Simulation summary

When the decomposition of surface-bound RuOF<sub>4</sub> to surface-bound RuOF<sub>3</sub> and F on Ru(0001) with 11.8 coadsorbed Si atoms per nm² (lateral cell area: 1.02 nm²) is calculated with harmonic transition-state theory on r²SCAN+rVV10//rev-vdW-DF2 (remark: the same calculation in rev-vdW-DF2 missed its lab check on clean surfaces' barriers; the surface itself rearranges; an adsorbed state may be short-lived; it may split as it lands; the layer has a lower arrangement that the search missed; may be too fast, as any rise to the separated fragments isn't counted; further bonds break past the saddle), the log₁₀ of the forward rate constant k<sub>f</sub> (s⁻¹) at 200 °C is 12.2, the log₁₀ of the forward rate constant k<sub>f</sub> (s⁻¹) at 300 °C is 12.4 and the log₁₀ of the forward rate constant k<sub>f</sub> (s⁻¹) at 400 °C is 12.5.

When CHCHO* → C<sub>2</sub>H<sub>2</sub>* + O* on Ir(100) is calculated with harmonic transition-state theory on r²SCAN+rVV10//rev-vdW-DF2 (remark: the same calculation in rev-vdW-DF2 missed its lab check on barriers), the log₁₀ of the forward rate constant k<sub>f</sub> (s⁻¹) at 200 °C is 3.0, the log₁₀ of the forward rate constant k<sub>f</sub> (s⁻¹) at 300 °C is 4.8, the log₁₀ of the forward rate constant k<sub>f</sub> (s⁻¹) at 400 °C is 6.0 and the lg(k<sub>rev</sub>/s⁻¹) at 300 °C, site-normalised, unit coverages is 0.8.

When the reaction Rh(EtCp)(cod)* → Rh(cod)* + (EtCp)* on Rh(111) precovered with 5.7 NH per nm² (1.57 nm² cell, cod: 1,5-cyclooctadiene) is calculated with harmonic transition-state theory on RPBE//rev-vdW-DF2 (remark: the saddle is mainly another motion than the bond's breaking; may be too fast, as any rise to the separated fragments isn't counted; the reactant is unbound in this method, so this means little), the log₁₀ of the forward rate constant k<sub>f</sub> (s⁻¹) at 200 °C is -7.8, the log₁₀ of the forward rate constant k<sub>f</sub> (s⁻¹) at 300 °C is -4.2 and the log₁₀ of the forward rate constant k<sub>f</sub> (s⁻¹) at 400 °C is -1.6.